Calculated properties

Pd4CuAl in C2/m by r²SCAN -> bulk modulus 174 GPa
Na3Eu3AlP4 in P63mc by r²SCAN -> mean Bader basin volume (Na) 11.1 Å³, mean Bader basin volume (Eu) 21.5 Å³, mean Bader basin volume (Al) 6.4 Å³, mean Bader basin volume (P) 41.1 Å³
VMn2Co3 in Cmmm by r²SCAN -> magnetisation 1.62 T, spin polarisation at Fermi level 73 %
VP4 in C2/c by r²SCAN -> mean Bader charge (V) 1.18 e, mean Bader charge (P) -0.30 e
TaNb2Ga in P4/mmm by r²SCAN -> mean Bader basin volume (Ta) 18.3 Å³, mean Bader basin volume (Nb) 16.6 Å³, mean Bader basin volume (Ga) 17.2 Å³
K3Gd(BH4)6 in P21/c by r²SCAN -> mean Bader basin volume (K) 21.9 Å³, mean Bader basin volume (Gd) 15.3 Å³, mean Bader basin volume (B) 3.7 Å³, mean Bader basin volume (H) 10.6 Å³
NpO2(SO4) in P21/c by r2SCAN+U -> energy above hull 0.0 meV/atom, density 4.91 g/cm³
Y8Sn5Sb in I-4 by r²SCAN -> field gradient Vzz (Sb) 9.48 ×10²¹ V/m², field gradient's asymmetry (Sb) 0.00, quadrupole coupling size (Sb) 125 MHz, highest NQR line (Sb) 37.4 MHz
Rb2LaCeTe4 in P2/m by r2SCAN+rVV10 -> electron mass (along b) 13 m_e, electron mass (along a) 33 m_e
BaZn2Ga in R-3m by r²SCAN -> unscreened plasma energy of free electrons 5.00 eV, least unscreened plasma energy over polarisations 3.46 eV, lowest plasmon 10.02 eV, plasmonic quality −ε1/ε2 at 633 nm 0.25, sunlight absorbed by an opaque piece 42 %, daylight through a 10 nm film 30 %
Sc7Te in Cmcm by r²SCAN -> largest spin moment within a sphere 0.23 μB
Li3OsO4 in P2/c by r²SCAN -> largest spin moment within a sphere 1.24 μB